{"formula": "AuAlSe2", "sg": "P21/m", "xc": "r²SCAN+rVV10", "avg. Bader charge (Au) [e]": -0.01, "avg. Bader charge (Al) [e]": 2.21, "avg. Bader charge (Se) [e]": -1.10}